Computed values

DFT-PBEsol predicts that tetragonal Pd2Si2Th [I4/mmm] has an average DOS within approximately ±0.4 eV of the Fermi level of 0.486 states/eV per atom.